Ba₂Rh (P-3m1, #164) / GGA-PBEsol / directionally averaged resistivity–mean free path product: 23.89 10⁻¹⁶ Ω m² / ρ0λ within the basal plane: 23.74 10⁻¹⁶ Ω m² / ρ0 × λ (∥ c): 24.19 10⁻¹⁶ Ω m² / polycrystalline Poisson's ratio ν (Hill average): 0.318 / polycrystalline longitudinal sound velocity: 1.893 km/s / polycrystalline transverse sound velocity: 0.978 km/s
MoIrPt (I4mm, #107) / GGA-PBEsol / directionally averaged resistivity–mean free path product: 7.048 10⁻¹⁶ Ω m² / ρ0λ within the basal plane: 5.302 10⁻¹⁶ Ω m² / ρ0 × λ (∥ c): 20.67 10⁻¹⁶ Ω m² / polycrystalline Poisson's ratio ν (Hill average): 0.287 / polycrystalline longitudinal sound velocity: 5.305 km/s / polycrystalline transverse sound velocity: 2.901 km/s
ordered Hf₀.₅Ti₀.₅Al₂ (F-43m, #216) / GGA-PBEsol / directionally averaged resistivity–mean free path product: 56.30 10⁻¹⁶ Ω m² / polycrystalline Poisson's ratio ν (Hill average): 0.181 / polycrystalline longitudinal sound velocity: 6.665 km/s / polycrystalline transverse sound velocity: 4.159 km/s / Debye characteristic temperature from elastic data: 537.6 K
SrPd₂Zn (R-3m, #166) / GGA-PBEsol / directionally averaged resistivity–mean free path product: 16.73 10⁻¹⁶ Ω m² / ρ0λ within the basal plane: 14.03 10⁻¹⁶ Ω m² / ρ0 × λ (∥ c): 27.16 10⁻¹⁶ Ω m² / polycrystalline Poisson's ratio ν (Hill average): 0.291 / polycrystalline longitudinal sound velocity: 3.654 km/s / polycrystalline transverse sound velocity: 1.983 km/s
TiRuRh₂ (P4/mmm, #123) / GGA-PBEsol / directionally averaged resistivity–mean free path product: 5.750 10⁻¹⁶ Ω m² / ρ0λ within the basal plane: 5.995 10⁻¹⁶ Ω m² / ρ0 × λ (∥ c): 5.316 10⁻¹⁶ Ω m² / polycrystalline Poisson's ratio ν (Hill average): 0.284 / polycrystalline longitudinal sound velocity: 6.430 km/s / polycrystalline transverse sound velocity: 3.529 km/s
beta-LiAl (Fd-3m), +1.5% biaxial strain in the (110) plane / r²SCAN (remark: doubtful: the differences between the cells may be largely numerical noise or rounding) / directionally averaged resistivity–mean free path product: 42.82 10⁻¹⁶ Ω m²
TiAgZnGa (P4mm, #99) / GGA-PBEsol / directionally averaged resistivity–mean free path product: 14.67 10⁻¹⁶ Ω m² / ρ0λ within the basal plane: 13.89 10⁻¹⁶ Ω m² / ρ0 × λ (∥ c): 16.52 10⁻¹⁶ Ω m² / polycrystalline Poisson's ratio ν (Hill average): 0.324 / polycrystalline longitudinal sound velocity: 4.810 km/s / polycrystalline transverse sound velocity: 2.454 km/s
NbWAl (I4mm, #107) / GGA-PBEsol / directionally averaged resistivity–mean free path product: 16.57 10⁻¹⁶ Ω m² / ρ0λ within the basal plane: 18.88 10⁻¹⁶ Ω m² / ρ0 × λ (∥ c): 13.32 10⁻¹⁶ Ω m² / polycrystalline Poisson's ratio ν (Hill average): 0.293 / polycrystalline longitudinal sound velocity: 5.521 km/s / polycrystalline transverse sound velocity: 2.986 km/s
Zr₂VC₂N (I4/mmm, #139), at the lattice parameters of Zr₂TaC₂N / r²SCAN / directionally averaged resistivity–mean free path product: 15.15 10⁻¹⁶ Ω m² / ρ0λ within the basal plane: 19.77 10⁻¹⁶ Ω m² / ρ0 × λ (∥ c): 10.33 10⁻¹⁶ Ω m²
MgPtP (P-6m2, #187) / GGA-PBEsol / directionally averaged resistivity–mean free path product: 10.99 10⁻¹⁶ Ω m² / ρ0λ within the basal plane: 9.938 10⁻¹⁶ Ω m² / ρ0 × λ (∥ c): 13.95 10⁻¹⁶ Ω m² / polycrystalline Poisson's ratio ν (Hill average): 0.381 / polycrystalline longitudinal sound velocity: 4.214 km/s / polycrystalline transverse sound velocity: 1.848 km/s
TiPtGe (P-6m2, #187) / GGA-PBEsol / directionally averaged resistivity–mean free path product: 23.39 10⁻¹⁶ Ω m² / ρ0λ within the basal plane: 29.37 10⁻¹⁶ Ω m² / ρ0 × λ (∥ c): 16.63 10⁻¹⁶ Ω m² / polycrystalline Poisson's ratio ν (Hill average): 0.331 / polycrystalline longitudinal sound velocity: 4.922 km/s / polycrystalline transverse sound velocity: 2.474 km/s
NbRuC (P3m1, #156) / GGA-PBEsol / directionally averaged resistivity–mean free path product: 8.045 10⁻¹⁶ Ω m² / ρ0λ within the basal plane: 9.563 10⁻¹⁶ Ω m² / ρ0 × λ (∥ c): 6.106 10⁻¹⁶ Ω m² / polycrystalline Poisson's ratio ν (Hill average): 0.381 / polycrystalline longitudinal sound velocity: 6.018 km/s / polycrystalline transverse sound velocity: 2.643 km/s
ZrPdCu (I4mm, #107) / GGA-PBEsol / directionally averaged resistivity–mean free path product: 13.72 10⁻¹⁶ Ω m² / ρ0λ within the basal plane: 12.45 10⁻¹⁶ Ω m² / ρ0 × λ (∥ c): 17.26 10⁻¹⁶ Ω m² / polycrystalline Poisson's ratio ν (Hill average): 0.348
TaRu₂Co (P4/mmm, #123) / GGA-PBEsol / directionally averaged resistivity–mean free path product: 5.822 10⁻¹⁶ Ω m² / ρ0λ within the basal plane: 5.747 10⁻¹⁶ Ω m² / ρ0 × λ (∥ c): 5.977 10⁻¹⁶ Ω m² / polycrystalline Poisson's ratio ν (Hill average): 0.295 / polycrystalline longitudinal sound velocity: 5.919 km/s / polycrystalline transverse sound velocity: 3.190 km/s
TaRhPt₂ (P4/mmm, #123) / GGA-PBEsol / directionally averaged resistivity–mean free path product: 34.68 10⁻¹⁶ Ω m² / ρ0 × λ (∥ c): 28.19 10⁻¹⁶ Ω m² / polycrystalline Poisson's ratio ν (Hill average): 0.291 / polycrystalline longitudinal sound velocity: 5.103 km/s / polycrystalline transverse sound velocity: 2.770 km/s / Debye characteristic temperature from elastic data: 373.1 K
Zr₂TiSn (P4/mmm, #123) / GGA-PBEsol / directionally averaged resistivity–mean free path product: 11.99 10⁻¹⁶ Ω m² / ρ0λ within the basal plane: 12.91 10⁻¹⁶ Ω m² / ρ0 × λ (∥ c): 10.49 10⁻¹⁶ Ω m² / polycrystalline Poisson's ratio ν (Hill average): 0.364
ZrAu₃ (I4/mmm, #139) / GGA-PBEsol / directionally averaged resistivity–mean free path product: 11.40 10⁻¹⁶ Ω m² / ρ0λ within the basal plane: 10.10 10⁻¹⁶ Ω m² / ρ0 × λ (∥ c): 15.36 10⁻¹⁶ Ω m² / polycrystalline Poisson's ratio ν (Hill average): 0.384 / polycrystalline longitudinal sound velocity: 3.781 km/s / polycrystalline transverse sound velocity: 1.640 km/s
LiGaTe₂ (R-3m, #166) / GGA-PBEsol / directionally averaged resistivity–mean free path product: 24.11 10⁻¹⁶ Ω m² / ρ0λ within the basal plane: 18.42 10⁻¹⁶ Ω m² / ρ0 × λ (∥ c): 63.01 10⁻¹⁶ Ω m² / polycrystalline Poisson's ratio ν (Hill average): 0.275 / polycrystalline longitudinal sound velocity: 3.364 km/s / polycrystalline transverse sound velocity: 1.874 km/s
Hf₂MoSb (P4/mmm, #123) / GGA-PBEsol / directionally averaged resistivity–mean free path product: 11.32 10⁻¹⁶ Ω m² / ρ0λ within the basal plane: 13.16 10⁻¹⁶ Ω m² / ρ0 × λ (∥ c): 8.844 10⁻¹⁶ Ω m² / polycrystalline Poisson's ratio ν (Hill average): 0.307 / polycrystalline longitudinal sound velocity: 4.380 km/s / polycrystalline transverse sound velocity: 2.312 km/s
CaPdGaGe (R3m) / GGA-PBEsol / directionally averaged resistivity–mean free path product: 13.64 10⁻¹⁶ Ω m² / ρ0λ within the basal plane: 12.13 10⁻¹⁶ Ω m² / ρ0 × λ (∥ c): 18.18 10⁻¹⁶ Ω m² / polycrystalline Poisson's ratio ν (Hill average): 0.329 / polycrystalline longitudinal sound velocity: 4.258 km/s / polycrystalline transverse sound velocity: 2.151 km/s
HfNbSn (I4mm, #107) / GGA-PBEsol / directionally averaged resistivity–mean free path product: 14.45 10⁻¹⁶ Ω m² / ρ0λ within the basal plane: 17.23 10⁻¹⁶ Ω m² / ρ0 × λ (∥ c): 10.93 10⁻¹⁶ Ω m² / polycrystalline Poisson's ratio ν (Hill average): 0.293 / polycrystalline longitudinal sound velocity: 4.630 km/s / polycrystalline transverse sound velocity: 2.507 km/s
ScHfIr₂ (I4/mmm, #139) / GGA-PBEsol / directionally averaged resistivity–mean free path product: 12.41 10⁻¹⁶ Ω m² / ρ0λ within the basal plane: 25.19 10⁻¹⁶ Ω m² / ρ0 × λ (∥ c): 6.164 10⁻¹⁶ Ω m² / polycrystalline Poisson's ratio ν (Hill average): 0.334 / polycrystalline longitudinal sound velocity: 4.479 km/s / polycrystalline transverse sound velocity: 2.235 km/s
BaSrCuGe (R3m, #160) / GGA-PBEsol / directionally averaged resistivity–mean free path product: 26.88 10⁻¹⁶ Ω m² / ρ0λ within the basal plane: 21.61 10⁻¹⁶ Ω m² / ρ0 × λ (∥ c): 52.54 10⁻¹⁶ Ω m² / polycrystalline Poisson's ratio ν (Hill average): 0.312
Zr₂RhAu (P4/mmm, #123) / GGA-PBEsol / directionally averaged resistivity–mean free path product: 7.255 10⁻¹⁶ Ω m² / ρ0λ within the basal plane: 7.253 10⁻¹⁶ Ω m² / ρ0 × λ (∥ c): 7.259 10⁻¹⁶ Ω m² / polycrystalline Poisson's ratio ν (Hill average): 0.403 / polycrystalline longitudinal sound velocity: 4.187 km/s / polycrystalline transverse sound velocity: 1.687 km/s
Ba₂Pt (R-3m, #166) / GGA-PBEsol / directionally averaged resistivity–mean free path product: 37.61 10⁻¹⁶ Ω m² / ρ0λ within the basal plane: 37.86 10⁻¹⁶ Ω m² / ρ0 × λ (∥ c): 37.13 10⁻¹⁶ Ω m² / polycrystalline Poisson's ratio ν (Hill average): 0.297 / polycrystalline longitudinal sound velocity: 1.994 km/s / polycrystalline transverse sound velocity: 1.072 km/s
BaIrNiAg (R3m, #160) / GGA-PBEsol / directionally averaged resistivity–mean free path product: 27.46 10⁻¹⁶ Ω m² / ρ0λ within the basal plane: 20.79 10⁻¹⁶ Ω m² / ρ0 × λ (∥ c): 76.87 10⁻¹⁶ Ω m² / polycrystalline Poisson's ratio ν (Hill average): 0.335 / polycrystalline longitudinal sound velocity: 3.354 km/s / polycrystalline transverse sound velocity: 1.670 km/s
LuNiCuZn (R3m, #160) / GGA-PBEsol / directionally averaged resistivity–mean free path product: 9.212 10⁻¹⁶ Ω m² / ρ0λ within the basal plane: 7.547 10⁻¹⁶ Ω m² / ρ0 × λ (∥ c): 16.48 10⁻¹⁶ Ω m² / polycrystalline Poisson's ratio ν (Hill average): 0.314 / polycrystalline longitudinal sound velocity: 3.935 km/s / polycrystalline transverse sound velocity: 2.048 km/s
ordered Ba₀.₅Ca₀.₅ (Cmmm, #65) / GGA-PBEsol (remark: doubtful) / directionally averaged resistivity–mean free path product: 23.64 10⁻¹⁶ Ω m²
LaZn₃Ge (I4mm, #107) / GGA-PBEsol / directionally averaged resistivity–mean free path product: 23.51 10⁻¹⁶ Ω m² / ρ0λ within the basal plane: 19.77 10⁻¹⁶ Ω m² / ρ0 × λ (∥ c): 37.75 10⁻¹⁶ Ω m² / polycrystalline Poisson's ratio ν (Hill average): 0.239 / polycrystalline longitudinal sound velocity: 4.633 km/s / polycrystalline transverse sound velocity: 2.712 km/s
Cu3Ni (I4/mmm), on the lattice of Cu3Al / r²SCAN / directionally averaged resistivity–mean free path product: 8.526 10⁻¹⁶ Ω m² / ρ0λ within the basal plane: 8.833 10⁻¹⁶ Ω m² / ρ0 × λ (∥ c): 7.972 10⁻¹⁶ Ω m²
BaRhInSn (R3m) / GGA-PBEsol / directionally averaged resistivity–mean free path product: 16.94 10⁻¹⁶ Ω m² / ρ0λ within the basal plane: 15.07 10⁻¹⁶ Ω m² / ρ0 × λ (∥ c): 22.52 10⁻¹⁶ Ω m² / polycrystalline Poisson's ratio ν (Hill average): 0.321 / polycrystalline longitudinal sound velocity: 3.505 km/s / polycrystalline transverse sound velocity: 1.799 km/s
D022 TaPt3 (I4/mmm) / GGA-PBEsol / directionally averaged resistivity–mean free path product: 14.32 10⁻¹⁶ Ω m² / ρ0λ within the basal plane: 15.89 10⁻¹⁶ Ω m² / ρ0 × λ (∥ c): 11.96 10⁻¹⁶ Ω m² / polycrystalline Poisson's ratio ν (Hill average): 0.313 / polycrystalline longitudinal sound velocity: 4.731 km/s / polycrystalline transverse sound velocity: 2.469 km/s